Simulation summary

bare α-Al2O3(0001), Si atom (bonded to N and 3 C; one of 2 alike) of intact adsorbed SiMe3(NHSiMe3), coverage 0.73 per nm² by HSE06 ΔSCF on r²SCAN+rVV10 geometries (remark: its lab check passed, but had no case like this) => Si 2p3/2 core ionization energy (relative to the vacuum level of the surface with no adsorbate, calibrated using one experimental peak) 106.30 eV
Mo(110), with half a layer of O in threefold hollows (2×1), Cl atom (in CH3AlCl; bonded to Al, and to Mo of the surface) of reacted AlMe2Cl (split into CH3AlCl (on Mo and O) and CH3 (on Mo)), coverage 0.89 per nm² by r²SCAN on r²SCAN+rVV10 geometries (remark: other products may be lower) => net Bader charge of the chlorine atom in the ground state -0.77 e, Bader atomic charge q(Cl) in the core-hole final state, hole charge counted -0.09 e, number of electrons gained by the adsorbate on core-hole formation from Bader analysis, which overestimates the charge transfer 0.35
one K atom on free-standing monolayer 1H-WS2 with two neighbouring S vacancies in the upper face, where it lands from above, in a periodic sheet of 79 atoms by r²SCAN+rVV10 => absolute HOMO level on the vacuum scale, atom side -4.27 eV, energy of the lowest unoccupied state referenced to the atom-side vacuum level -3.88 eV
amorphous SiO2, one Ne atom by PBE0-D3(BJ) on r²SCAN+rVV10 geometries (remark: not checked against measurements; a learned potential made the glass) => insertion energy at the most favorable site (from the gas phase, negative when bound, median across 5 cells) -0.08 eV
indium arsenide, substitutional Ni impurity at the In site by r²SCAN+rVV10 (remark: this charge state isn't settled) => distance between Ni and its nearest neighbor As in the 0 charge state 2.36 Å, off-center displacement of Ni (charge state 0) 0.08 Å
Pca2_1 HfO2 (001) slab in vacuum (6 cation layers), polarized along c, with OH⁻ and H⁺ bound to the positive and negative surfaces respectively, each at a coverage of 1 per 26 Å² by HSE06 on r²SCAN+rVV10 geometries (remark: not checked against measurements; rough, as the bare film leaves this phase) => ΔE_rxn per pair of charges added to the faces (clean-slab reference, H2O consumed, exothermic if negative) -0.324 eV
hydrogenated amorphous silicon carbide (a-SiC:H, 42 at.% H, Si40C44H60 cell), reaction Si-Si + H2O → Si-OH + H-Si of one molecule with one Si-Si bond, single reaction site chosen for low E_TS, 2.4 Å bond, first shell of attacked Si: 3 C and 1 Si, of leaving Si: 3 C and 1 Si, θ at the leaving atom = 96°, 101° and 118° relative to the bond by r²SCAN on r²SCAN+rVV10 geometries (remark: not checked against measurements; the glass is a bond-switching model) => ΔE(free molecule + empty glass → pre-reaction complex) -0.25 eV
OH-terminated amorphous InGaZnO4 (6.9 OH nm⁻²), Cl atom (in Cl2Hf; bonded to Hf; one of 2 alike) of the adsorbed product of the step O-H* + O-HfCl3* → (O)2HfCl2* + HCl (earlier: HfCl4 binds at O-H and loses Cl as HCl), adsorbed at a surface density of 0.86 × 10¹⁴ per cm² by HSE06 ΔSCF on r²SCAN+rVV10 geometries (remark: not checked against measurements; one small patch, and a learned potential made the glass; the surface is metastable, as it has a lower form; the product may have lower forms) => Cl 2p3/2 BE shift (reference: Cl attached to Hf in HfCl4 vapor) -2.54 eV
O-site vacancy at the (100)-plane 180° domain wall in Pca2₁ orthorhombic Hf0.5Zr0.5O2, with the tetragonal pattern reversed and the polar layers in register, cations ordered in planes that alternate along c, charge 0, defect at (0.25, 0.75, 0.25) of the non-polar parent's cell, 3-fold O site, one defect per 51 Å² of wall by r²SCAN on r²SCAN+rVV10 geometries (remark: not checked against measurements; the two domains differ here, though by symmetry they shouldn't) => abs(ΔE) between the two domains 0.040 eV
Y4PdGa12 (Im-3m, cubic), DFT-r2SCAN optimised crystal structure by LAK => ρ₀λ figure of merit in the constant-mean-free-path approximation 26.2 ×10⁻¹⁶ Ω m²
the reaction Al(N(CH3)2)2(CH3)* → Al(N(CH3)2)(CH3)* + N(CH3)2* on Al-terminated Al3Ta(110) by harmonic transition-state theory on r²SCAN+rVV10//rev-vdW-DF2 (remark: the same calculation in rev-vdW-DF2 missed its lab check on barriers) => log₁₀ of the forward rate constant k_f (s⁻¹) at 200 °C 3.5, log₁₀ of the forward rate constant k_f (s⁻¹) at 300 °C 5.2, log₁₀ of the forward rate constant k_f (s⁻¹) at 400 °C 6.4, log₁₀(k_−1/s⁻¹), reverse step, per site with θ = 1 for each reacting adsorbate, T = 300 °C 6.7, log10 of the reactive uptake coefficient per gas-surface collision at T = 300 °C 0.0
zinc oxide, substitutional Pd impurity at the Zn site, spin magnetic moments of 2 and 1 μB in charge states 0 and -1, respectively by HSE => mass-weighted displacement ΔQ between charge states 0 and -1 4.50 amu^½ Å, largest single-atom relaxation between charge states 0 and -1 0.40 Å
RuF* → Ru* + F* on B-precovered Ru(0001) (23.6 B/nm²), surface cell area 1.02 nm² by r²SCAN+rVV10//rev-vdW-DF2 (remark: the same calculation in rev-vdW-DF2 missed its lab check on clean surfaces' barriers; the surface itself rearranges; the layer rearranges into a lower form than its reference; the layer has a lower arrangement that the search missed; the search may have missed a lower arrangement of the layer; only an estimate, as no saddle converged) => reverse reaction barrier with respect to separately adsorbed products 0.63 eV
amorphous Ga2O3 (a-Ga2O3), Ga atom (bonded to 4 O; 3.16 Å from the defect) at an O vacancy (charge 0; the missing O was bonded to 3 Ga; nearest metals Ga at 1.3 Å, Ga at 1.7 Å, Ga at 3.0 Å, Ga at 3.2 Å and Ga at 3.3 Å) by r²SCAN (remark: such values missed their lab check; a learned potential made the glass; includes a lasting rearrangement of the glass) => ⁷¹Ga C_Q 19.0 MHz, asymmetry parameter of the nuclear quadrupole interaction 0.29
beta-silicon nitride, substitutional P impurity at the Si site, spin magnetic moments of 1 and 0 μB in charge states -2 and -3, respectively by HISS (remark: it has rearranged away from the named sites; one charge is never the lowest (negative U); such values missed their lab check) => vertical photoionisation energy for electron release from charge state -3 2.79 eV, E_em for hole capture at q = -3 (vertical, if radiative) 3.83 eV, vertical photoionization energy for hole emission from charge state -2 6.62 eV
gas-phase reaction Sn(NEt2)4 → SnH(NEt2)3 + EtN=CHMe by PBE0-D3(BJ) (remark: not checked against measurements) => ΔH_rxn at 298 K 81.4 kJ/mol, entropy of reaction at 298 K and 1 bar 207 J/(mol K)